[HSE06 on r2SCAN geometries] a-InGaO (In:Ga = 1:2), O atom (bonded to 3 Ga; 2.76 Å from the defect) at an O vacancy holding one H (charge -1; as H on metal; the missing O was bonded to 2 In and 2 Ga; nearest metals In at 1.8 Å, Ga at 2.0 Å, In at 2.1 Å, Ga at 2.5 Å and Ga at 3.7 Å) (remark: such values missed their lab check; a learned potential made the glass; metals trap two of the electrons, and in HSE06 such forms are almost never as stable as charge +1): ¹⁷O quadrupole coupling C_Q (eQV_zz/h) = 3.88 MHz
[HSE06 on r2SCAN+rVV10 geometries] HfO2 (polar orthorhombic, No. 29) doped with Ba and W on 6.25% and 6.25% of the cation sites respectively, stress-free, one quasi-random Hf28Ba2W2O64 cell, uniform polarization reversal with the polar and spacer layers swapping roles (remark: not checked against measurements; may be too low, as this method's own top may lie elsewhere; another path to the same state is lower): energy barrier to polarisation reversal, ΔEb = 13.7 meV per formula unit